DFT results

Formula; Symmetry; Case; Method; Remark; ΔE_f [eV atom⁻¹]; experiment
HfSi5C4Ge2; Pmm2; -; PET-OMat-S (machine-learned potential); -; 0.13; -
Mn3NiN (manganese nickel nitride); Pm-3m; -; GGA-PBEsol; -; -0.21; -
w-aluminum nitride; -; -; PET-MAD-S 1.6 (machine-learned potential); -; -1.65; formation enthalpy -318 kJ/mol (hexagonal, 298 K)
InGa4AlSb6; R3; -; PET-OMat-S+D3(BJ) (machine-learned potential); -; -0.06; -
In3La; Pm-3m; -; GGA-PBE; -; -0.49; formation enthalpy -209 kJ/mol (AuCu3 type, 298 K, calorimetry)
Ni3Fe6SmGd2; R-3m; -; PBE+U; -; -0.11; -
HfPtNi2Si4; Pm; -; LDA; doubtful: it includes the strain energy of another functional's geometry; -0.55; -
ordered Cd0.5Zn0.5S; P3m1; -; GGA-PBE; -; -0.71; -
TaSbO5; I4mm; -; GGA-PBE; -; -1.88; -
ZnCdGe2O6; R3; -; r²SCAN; -; -1.71; -
Ti8Si5Ge3; C2/m; -; RPBE; doubtful: it includes the strain energy of another functional's geometry; -0.46; -
Sr2Hg4TlIn; R-3m; -; GGA-PBE; doubtful: it includes the strain energy of another functional's geometry; -0.38; -
GaAl3O6; R-3; R-3 order with 50% unlike pairs; GGA-PBE; doubtful: it includes the strain energy of another functional's geometry; -2.64; -
Zn2Cd3MgO6; P3m1; -; GGA-PBEsol; -; -1.42; -
Ga2NCl; P3m1; -; GGA-PBE; doubtful: it includes the strain energy of another functional's geometry; -0.32; -
CaFeAlO4; Ccc2; -; PBE+U; -; -2.73; -
TaLiS3; R3c; -; vdW-DF-cx; -; -1.24; -
SnPbBr4; R-3m; -; rev-vdW-DF2; -; -1.07; -
Ni2Pd2SeSTe2; P3m1; -; PET-OMat-S (machine-learned potential); -; -0.23; -
Mo2KO4; Fd-3m; -; GGA-PBEsol; not the ground state; -1.53; -
PbGe2S3; Immm; -; r²SCAN; -; -0.28; -
Hf2Ba2Se3Te3; P-6m2; -; BLYP; -; -1.39; -
Zn3SSeTe; Imm2; -; LDA; -; -0.53; -
GeInSbTe4; I-4m2; -; PET-OMat-S (machine-learned potential); -; -0.07; -